BiNaF4 (R-3m) by SevenNet-0 (machine-learned potential) => elastic constant C44 20.95 GPa
Y3LiS3Se2 (P-62m) by MACE-MPA-0 (machine-learned potential) => elastic constant C44 2.82 GPa, Poisson's ratio (Hill average) 0.438, longitudinal speed of sound in a polycrystal 4.073 km/s, transverse speed of sound in a polycrystal 1.355 km/s, elastic Debye temperature 139.3 K